Simulation summary

Q: What does r2SCAN give for monoclinic Mg2CdZn2S5 in Cm?
A: The volume per atom is 21.9 A^3/atom.

Task: estimate the r²SCAN+rVV10 result for monoclinic PbS3 in P21/m.
Answer: crystallographic density Dx 4.73 g/cm³, energy relative to competing phases 82 meV per atom and E_coh 3.34 eV atom⁻¹

Q: What does r2SCAN give for triclinic Pm16CrSe7O48 in P-1?
A: The volume per atom is 13.0 A^3/atom.

Q: What does HSE06 give for monoclinic YBi15O24 in Pm?
A: The theoretical band gap is 2.56 eV.

Q: What does r2SCAN give for Bi2Ge2O7 in C2/m?
A: The crystallographic density Dx is 6.91 g/cm³, the energy relative to competing phases is 48 meV per atom and the E_coh is 4.51 eV atom⁻¹.

Task: estimate the r²SCANh result for orthorhombic Sr15PdGe16O48 in Imm2.
Answer: volume per atom 10.9 A^3/atom

Task: estimate the HSE06 result for Eu2H3I in P-3m1.
Answer: theoretical minimum vertical gap between the valence and conduction bands 1.68 eV

Q: What does r2SCAN give for the (001) surface plane of tetragonal Ti2NiAl3 in P4/mmm (spin-restricted)?
A: The surface energy is 2.35 J m⁻².

Task: estimate the HSE06 result for cubic Li3OCl in Pm-3m.
Answer: theoretical band gap 6.44 eV

Task: estimate the r²SCANh result for monoclinic PbIn8Ga16Al6SiO48 in C2 (spin-restricted).
Answer: crystallographic density Dx 5.96 g/cm³

When In2TiO5 (Pnma) is measured, the density is 6280 kg/m³.
Q: What does HSEsol give for orthorhombic In2TiO5 in Pnma?
A: The theoretical minimum vertical gap between the valence and conduction bands is 3.85 eV, the crystallographic density Dx is 6.43 g/cm³ and the energy relative to competing phases is 6 meV per atom.

Q: What does r2SCAN give for orthorhombic TaWMo in Fmm2?
A: The volume per atom is 16.4 A^3/atom.